Simulation summary

Task: estimate the rev-vdW-DF2//r2SCAN+rVV10 result for the etch step H2O2(g) → H2O (near the surface, with no covalent bond to it) + O (on the site's own Si and its neighbour Si), with the surface's Si-Si parted (the first reaction of H2O2 near the Si-O back bond of (*O)(*Si)(*SiH)SiH; O inserted in one of its back bonds) on Si(100)-(2×1), with one H on each dimer atom (1.18 nm² cell) (remark: r2SCAN+rVV10 missed its lab check on barriers; another bond may react more easily).
Answer: E(TS) − E(adsorbed reactants) 0.36 eV, ETS (relative to separated reactants) 0.04 eV, reverse barrier 5.50 eV and effective activation energy Ea,eff (greatest rise from any state to any later state) 0.36 eV